Computed values

MgZnO2 [Pna21]
functional: r2SCAN, averaged at 300 K
mean hole mass: 3.871 mₑ

Ga2Se2S [Imm2, #44]
functional: DFT-HSE06
theoretical least direct gap: 2.48 eV

Rb3Ga4AsBr12 [I23]
functional: an optimally tuned hybrid (PBE-based, with a spin-orbit correction)
theoretical excess of the least direct gap over the band gap, by the optimally tuned hybrid: 0.00 eV

Ba2HfZrO6 [P4/mmm, #123]
functional: DD-r2SCANH with spin-orbit coupling
excess of the least direct gap over the band gap by DD-r2SCANH: 0.14 eV

PbSnI4 [P2/m, #10]
functional: DFT-r2SCAN
mean electron mass within the layers in r2SCAN: 0.28 mₑ

HfV2 [I4_1/amd, #141], no spin
functional: DFT-r2SCAN
formation energy: 0.06 eV per atom

PbLu2O2 [I4/mmm]
functional: r2SCAN+rVV10
volume: 19.0 Å³ per atom

AgAlGe [Ama2, #40]
functional: DFT-r2SCAN
net magnetic moment: 0.00 μB per atom

Ca2Pd2Ag [Immm]
functional: DFT-r2SCAN
theoretical band gap: 0.00 eV

Ga3Al2SbAs4 [Cm, #8]
functional: r2SCAN+rVV10
mean mass of the heavier carrier: 0.29 mₑ

Li2PtSe3 [C2/m, #12]
functional: r2SCAN, of the electrons alone, at long wavelengths
birefringence: 0.569
refractive index: 3.290

SrHI [P4/nmm, #129]
functional: the Bethe-Salpeter equation (on r2SCAN's bands)
binding energy of the lowest singlet exciton by the Bethe-Salpeter equation: 0.326 eV

SrZnSn [P63/mmc]
functional: DFT-r2SCAN
formation energy: -0.62 eV per atom

LuZrO3I [C2/m, #12]
functional: DFT-r2SCAN
static dielectric constant: 14.2

CsCl-type TlBr
functional: DFT-r2SCAN
bulk modulus: 25 GPa
measured: bulk modulus 22.4 GPa

LiCdGaF6 [P-31c, #163]
functional: DFT-PBE
net magnetic moment: 0.00 μB per atom